DFT results

formula; system; functional; remark; ΔE_pass relative to N₂ molecules, EF at mid-gap of a-InGaZnO₄ (negative = exothermic) [eV]; reaction energy of passivation by NH₃ with release of 3/2 H₂, Fermi level at midgap of amorphous InGaZnO₄ (negative = exothermic) [eV]
missing O atom with N added, near the boundary of amorphous SiO₂ on amorphous InGaZnO₄ (model 2); 1.7 Å into the a-SiO₂ from interface 1; HSE06; "one site in one model; includes a wider rearrangement of the stack; not checked against measurements"; 1.07; 2.18